First-principles data

PBEsol gives orthorhombic ordered Ba0.5Sr0.5HfO3 (space group Imm2) a formation energy from the elements of -3.51 eV/atom.

PBE predicts that orthorhombic Ca2Ag7 (001) (space group Cmcm) (7.1 Å film) has a mean density of states in a window of roughly ±0.2 eV centred on EF of 0.308 states/eV per atom.

PBE+D3(BJ) gives a two-dimensional (2D) nanosheet of monoclinic BiSb3S3Te3 (space group Cm) (1 layer) a formation energy from the elements of -0.17 eV/atom.

PBE gives cubic LaAu (space group Pm-3m) a mean density of states in a window of roughly ±0.2 eV centred on EF of 0.928 states/eV per atom and an average Fermi velocity of 5.695 10⁵ m/s.